DFT results

[DFT-PBEsol] In_2 cluster on the clean RuO2(110) surface, most stable configuration found, no reaction with the surface (remark: the same calculation in r2SCAN+rVV10 missed its lab check; the slab's magnetism may be an artefact): E_b/n relative to isolated adatoms (positive = attractive) = 0.02 eV, single-atom removal energy, referenced to an isolated adatom on the surface = 0.04 eV, mean adsorption energy per atom relative to free atoms (positive = exothermic) = 3.10 eV
[rev-vdW-DF2] Mo_2 on H-terminated Si(100)-(2×1), one H per dimer atom, minimum-energy geometry found, adsorbate–surface reaction allowed (remark: the same calculation in r2SCAN+rVV10 missed its lab check; an atom lies within the surface; the lowest form lies wholly beneath the top layer; it reacts with the surface, and a lower structure may well be missing): E_b/n relative to isolated adatoms (positive = attractive) = 0.20 eV, E_f/atom, referenced to the bulk metal = 2.42 eV